ScZr6N8 (Fm-3m), compare: mixture | BEEF-vdW | energy of formation ΔEf at the BEEF-vdW level: -1.612 eV/atom | formation energy uncertainty from the BEEF-vdW ensemble: 0.239 eV/atom | spread in the energy relative to the mixture of competing phases: 10 meV/atom | proportion of ensemble members predicting it to be more stable than the competing-phase mixture: 2 %
rock-salt ScS, compare: structure | BEEF-vdW | energy of formation ΔEf at the BEEF-vdW level: -1.872 eV/atom | formation energy uncertainty from the BEEF-vdW ensemble: 0.185 eV/atom | ensemble standard deviation of the energy relative to the lower-energy structure reported in its trial: 12 meV/atom | proportion of the ensemble in which it is energetically favoured over the lower-lying structure from its trial report: 7 % [measured: formation enthalpy = -413 kJ/mol (NaCl type, 298 K)]
AgHg2AlS4 (I-42m), compare: mixture | BEEF-vdW | energy of formation ΔEf at the BEEF-vdW level: -0.393 eV/atom | formation energy uncertainty from the BEEF-vdW ensemble: 0.142 eV/atom | spread in the energy relative to the mixture of competing phases: 28 meV/atom | proportion of ensemble members predicting it to be more stable than the competing-phase mixture: 16 %
PdAg2S (Cmcm), compare: mixture | BEEF-vdW | energy of formation ΔEf at the BEEF-vdW level: -0.133 eV/atom | formation energy uncertainty from the BEEF-vdW ensemble: 0.068 eV/atom | spread in the energy relative to the mixture of competing phases: 60 meV/atom | proportion of ensemble members predicting it to be more stable than the competing-phase mixture: 28 %